DFT results

According to RPBE on r2SCAN geometries, the recoil ejection of N from the surface of bare tetragonal W2N(001), of the β-Mo2N type (nitrogen at the very top of the slab, attached through 5 N–W bonds, recoiling perpendicularly outward, 0 K, 1.46 nm² cell) (remark: not checked against measurements) has an unrelaxed binding energy of N (cost of removal as a neutral atom, all atoms fixed) of 7.86 eV.

At the r2SCAN+rVV10 on r2SCAN geometries level, the recoil ejection of Ge from the surface of bare Ge(100) p(2x2) slab with tilted dimers (kick 50° from the outward normal at a random open azimuth to the outermost Ge, which has 3 Ge–Ge bonds to the surface, 1.28 nm² cell at 0 K) (remark: the same calculation in r2SCAN missed its lab check on differences between elements' cohesive energies) shows an unrelaxed binding energy of Ge (cost of removal as a neutral atom, all atoms fixed) of 5.29 eV.